DFT results

* adsorbate-free Si(001)-(2 × 1), reaction GeH3SiH3(g) → GeH2SiH3* + H* (dissociative adsorption) at neighbouring atoms of two dimers in one row (bare Si and bare Si), calculated in a cell of 2.36 square nanometers: r2SCAN+rVV10 TS bond length of the new Ge-Si bond 3.10 Å, TS bond length of the new H-Si bond 1.76 Å, TS bond length of the scissile Ge-H bond 1.72 Å
* TiSi₂ in Cmcm, vacancy-mediated lanthanum diffusion, Si-site substitution plus Si vacancy, a < c < b cell convention: PBEsol on r2SCAN geometries (remark: not checked against measurements; activation energies built on it missed their lab check) migration barrier E_m (∥ [100]) 2.52 eV, upper bound on the migration barrier within the (010) plane 2.59 eV, E_m (3D), upper bound 3.79 eV, highest transition-state energy among the impurity hops, referenced to the ground-state impurity–vacancy complex 2.52 eV
* clean NiSi(010) surface (indexed in Pnma with b as the shortest axis), surface Ni atom (bonded to 4 Si, and to Cl of the adsorbate; 0.1 Å above the adsorbate-free surface's top heavy atom) beside intact adsorbed SiCl2, at a coverage of 0.89/nm²: RPBE ΔSCF on r2SCAN+rVV10 geometries (remark: its lab check passed, but had no case like this; the thin slab distorts; the surface is metastable, as it has a lower form; at best metastable, as a reacted form is lower) XPS chemical shift of Ni 2p3/2 from the substrate component -0.89 eV
* breaking of the gallium–oxygen bond by H₃PO₄ in water in the Ga(OH)₂(H₂O)–OSn(OH)₃ cluster model of indium, gallium, zinc or tin oxide (for example IGZO or ITO), 3 additional explicit H₂O, etchant at 1 mol L⁻¹, path starting with binding of the new group at the metal center: ωB97M-V/C-PCM//B3LYP-D4 (remark: this method missed its lab check; the change with temperature is unreliable; rough, as its top isn't a saddle; the metal has fewer neighbors than in many solids, so may react far more easily than its film; the metal may hold too few waters; ωB97M-V's barriers on metals are below measured ones; forms with a further bridge, which can be much lower, were left out) log10(k_Eyring/s⁻¹) per bond at 80 °C with 1 mol/L etchant 7.7, log10(k_Eyring/s⁻¹) per bond at 160 °C with 1 mol/L etchant 8.7
* amorphous In-Ga mixed oxide with a molar In-to-Ga ratio of 1:5, O atom (neighbours Ga at 1.85 Å (which has 4 O), Ga at 1.88 Å (4 O), Ga at 1.97 Å (4 O); 2.48 Å from the defect) at an O vacancy (charge +2; the missing O was bonded to 4 Ga; nearest metals Ga at 2.1 Å, Ga at 2.3 Å, Ga at 2.4 Å, Ga at 2.7 Å and Ga at 3.1 Å): r2SCAN with half a core hole (remark: such values missed their lab check; a learned potential made the glass; includes a lasting rearrangement of the glass) O K-edge XAS onset shift vs. the same atom in the defect-free structure -0.26 eV, change in oxygen K-edge X-ray absorption centroid energy from that of the same atom without the defect -0.29 eV
* underdense amorphous InGaZnO₄ of density 4.75 g/cm³, In atom (bonded to 5 O and 1 H; to 5 O without the defect; 2.25 Å from the defect) at an O vacancy with one H 4.1 Å away (charge +1; as H on metal; the missing O was bonded to 2 Ga and 1 Zn; the metals nearest to the vacant site are Zn at 2.0 Å, Ga at 2.5 Å, Ga at 3.3 Å, In at 3.6 Å and In at 3.7 Å): HSE06 on r2SCAN geometries (remark: such values missed their lab check, which had only other elements; a learned potential made the glass; includes a lasting rearrangement of the glass) ¹¹⁵In NQCC (C_Q) 154 MHz
* HfO2/SiO2 on Si(001), Si atom (bonded to 4 O at 1.61 to 1.64 Å; bonded to the added O; 2.6 Å into the amorphous SiO2 from the Si/SiO2 interface at the channel's upper face) at interstitial O (charge 0; 1.4 Å into the amorphous SiO2 from the Si/SiO2 interface at the channel's upper face) in a stack: HSE06 ΔSCF (remark: atoms' shifts narrowly missed their lab check; one small model of the interface; atoms move off their sites; the frozen core made Si's shifts 12% too large in test molecules; includes this model's interface dipole) Si 2p binding energy shift with respect to the average in the interior of defect-free silicon 4.00 eV
* gas-phase dissociative electron attachment e⁻ + MnCp(CO)2(NCMe) → MnCp(CO)(NCMe)⁻ (rearranged) + CO, NCMe: acetonitrile: ωB97M-V//ωB97X-D3(BJ) (remark: not checked against measurements; the double hybrid and the other functionals disagree; a ground state's spin is unsure; spin-contaminated) reaction threshold energy from thermochemistry at 0 K 0.51 eV
* bare Co(0001), band of the symmetric Co-Cl stretch of Cl bonded to three Co (mixed with the motion of the slab's own bonds; one mode per cell) at the reacting site after the step MoOCl4 → MoOCl3* + Cl*, 0.8 nm² cell: rev-vdW-DF2 (remark: not checked against measurements; the product may have lower forms) integrated IR absorption intensity per cell, polarised along the surface normal 2.7 km/mol
* amorphous multicomponent oxide with In, Ga and Zn cations in a mole ratio of 3:2:1, O atom (bonded to 3 In; 2.78 Å from the defect) at an O vacancy with one H 2.0 Å away (charge -1; as H on metal; the missing O was bonded to 3 In and 1 Ga; the metals nearest to the vacant site are Ga at 1.8 Å, In at 1.8 Å, In at 2.2 Å, In at 2.4 Å and Ga at 3.8 Å): r2SCAN (remark: such values missed their lab check; a learned potential made the glass; it may ionize in a larger cell; metals trap two of the electrons, and in HSE06 such forms are almost never as stable as charge +1) ¹⁷O quadrupole coupling C_Q (eQV_zz/h) 5.53 MHz, asymmetry parameter of the nuclear quadrupole interaction 0.28
* amorphous multicomponent oxide with In, Ga and Zn cations in a mole ratio of 2:1:2, In atom (bonded to 6 O at 2.10 to 2.33 Å), pristine structure from quench run 7: r2SCAN with semicore states (remark: such values missed their lab check, which had only other elements; a learned potential made the glass) ¹¹⁵In NQCC (C_Q) -225 MHz
* amorphous In-Zn mixed oxide with a molar In-to-Zn ratio of 2:1, In atom (neighbours O at 2.06, 2.09, 2.09, 2.09 and 2.28 Å; nearest metal In at 3.25 Å; 2.26 Å from the defect) at an O vacancy (charge +2; the missing O was bonded to 3 In and 1 Zn; nearest metals In at 2.3 Å, In at 2.3 Å, In at 2.6 Å, Zn at 2.7 Å and In at 3.3 Å): LAK ΔSCF on r2SCAN geometries (remark: not checked against measurements; a learned potential made the glass; includes a lasting rearrangement of the glass; without the cell's charged background, about 0.2 eV higher per unit of positive charge) ΔBE(In 3d) relative to the In mean in the defect-free film 0.05 eV